| formula | space group | theory | result |
|---|---|---|---|
| Sc5Pt4Sn | P4/mmm | vdW-DF-cx | calculated E_g 0.0 eV |
| GeSi10C5 | P3m1 | HSE06 | average DOS within approximately ±0.4 eV of the Fermi level 0.105 states/eV per atom |
| Cd5ZnS4TeSe | Pm | r2SCAN | cell parameter a 5.951 Å; lattice parameter b 4.194 Å; cell length c 12.69 Å; D_calc 5.045 g cm⁻³; mean nearest-neighbor separation 2.525 Å; lattice parameter β (conventional cell) 90.17 degrees |
| ordered Sc0.75Al0.125Ga0.125N | C2 | PBEsol | average electron effective mass 0.33 mₑ |
| Ru3Mo3Ni2 | P4mm | MACE-MPA-0 (machine-learned potential) | B_0 277 GPa |
| NaAlSe2 | I-42d | MACE-MPA-0 (machine-learned potential) | Voigt–Reuss–Hill shear modulus 7.86 GPa; isotropic Young's modulus in the Voigt–Reuss–Hill (VRH) scheme 21.74 GPa; C11 68.15 GPa; C12 25.34 GPa; C13 28.41 GPa; C33 26.30 GPa |
| Cu5HF4 | R-3m | r2SCAN | volume per atom 10 Å3/atom |
| Zn8AlGa | C2/m | r2SCAN+D4 | average DOS within approximately ±0.2 eV of the Fermi level 0.273 states/eV per atom |